Simulation summary

compound & system & functional & remark & core-level Ir 4f7/2 binding energy (from the Fermi level, calibrated to one measured line) [eV] & core-level Ir 4f7/2 binding-energy shift (relative to the substrate's own line) [eV] \\
\hline
bare Ir(111) & surface Ir atom (bonded to 9 Ir, and to C and Co of the adsorbate; 0.1 Å above the adsorbate-free surface's top heavy atom) beside the adsorbed product of the step CCTBA → CO* + C11H10Co2O5* (CCTBA dissociates at its Co-C bond), coverage 0.98 per nm² & PBEsol ΔSCF on r2SCAN+rVV10 geometries & its lab check passed, but had no case like this; the product may have lower forms & 60.41 & -0.40 \\